First-principles data

formula & symmetry & system & functional & remark & electron affinity (semilocal DFT) [eV] & E$_{vac}$ − E$_{VBM}$ (semilocal DFT) [eV] \\
\hline
ZrOTe & P4/nmm & (001) surface & r2SCAN+rVV10 & - & 4.52 & 5.26 \\
SrTaO$_{2}$N(201) slab & No. 123 & - & r2SCAN+rVV10 & about 0.5 eV more on a face of like energy & 3.62 & 4.38 \\
HgGa$_{2}$Se$_{2}$(0001) slab & No. 166 & - & r2SCAN+rVV10 & - & 4.17 & 5.52 \\
ordered Mg$_{0.25}$Zn$_{0.75}$O(11$\bar{1}$) slab & No. 8 & - & r2SCAN+rVV10 & from the mean of two faces 0.8 eV apart & 4.21 & 5.98 \\
trirutile-type Bi$_{2}$MgO$_{6}$(110) slab & - & - & r2SCAN+U+rVV10 & about 1.5 eV less on a face of like energy; a learned potential puts a cut that couldn't be used 0.08 J/m² lower & 7.79 & 7.93 \\
2H delafossite YCuO$_{2}$(10$\bar{1}$0) slab & - & - & r²SCAN & - & 2.13 & 5.09 \\
Ca$_{3}$MoO$_{6}$(11$\bar{2}$0) slab & No. 148 & - & r²SCAN & from the mean of two faces 0.7 eV apart & 2.46 & 5.44 \\
CdInPS(01$\bar{1}$8) slab & No. 160 & - & r2SCAN+rVV10 & - & 4.43 & 5.66 \\
NaAlTe2 & I4/mcm & (110) surface & r²SCAN & edges about 1.7 eV deeper on a face of like energy & 2.32 & 4.11 \\
CaMgS$_{2}$(10$\bar{1}$4) slab & No. 166 & - & r2SCAN+rVV10 & - & 2.11 & 5.24 \\
Te2SO7 & Pmn21 & (010) surface & r2SCAN+rVV10 & - & 4.43 & 8.53 \\
Ag$_{2}$CdGeTe$_{2}$Se$_{2}$(100) slab & No. 5 & - & r2SCAN+rVV10 & - & 4.54 & 4.94 \\
fergusonite YTaO$_{4}$(010) slab & No. 15 & - & r²SCAN & - & 3.22 & 7.85 \\
breyite (CaSiO3) & P-1 & (001) surface & r2SCAN+rVV10 & - & 1.04 & 6.57 \\
La2MgPdO6 & P21/c & (111) surface & r2SCAN+rVV10 & - & 4.13 & 6.25 \\
InGeTe$_{3}$(0001) slab & No. 162 & - & r2SCAN+rVV10 & - & 4.88 & 5.37 \\
BeAl$_{2}$SiN$_{4}$(110) slab & No. 121 & - & r²SCAN & from the mean of two faces 1.3 eV apart & 2.61 & 6.65 \\
MgHg2CdS4 & I-42m & (001) surface & r2SCAN+rVV10 & - & 4.93 & 6.04 \\
Ba$_{3}$SrMg$_{2}$Si$_{4}$O$_{14}$(001) slab & No. 8 & - & r2SCAN+rVV10 & - & -1.81 & 3.37 \\
ZnInAsSe(11$\bar{2}$0) slab & No. 160 & - & r2SCAN+rVV10 & - & 4.43 & 5.12 \\
Pb$_{2}$Ta$_{2}$O$_{7}$(010) slab & No. 36 & - & r²SCAN & - & 3.44 & 6.77 \\
Cd$_{3}$BeS$_{4}$(102) slab & No. 121 & - & r2SCAN+rVV10 & - & 4.26 & 6.40 \\
K$_{3}$BiO$_{3}$(100) slab & No. 217 & - & r2SCAN+rVV10 & - & 0.52 & 3.79 \\
ordered In$_{0.125}$Ga$_{0.875}$N(001) slab & No. 8 & - & r2SCAN+rVV10 & from the mean of two faces 0.7 eV apart & 3.87 & 5.75 \\